[DFT (PBEsol)] WZr3Si3Ge [Pm]: density = 7.694 g/cm³, mean distance to the nearest neighbour = 2.558 Å, lattice constant a = 5.178 Å, lattice constant b = 3.749 Å, lattice constant c = 7.298 Å, β of the conventional cell = 110.6 °
[DFT (PBEsol)] V5Pb [Cmmm]: bulk modulus = 173 GPa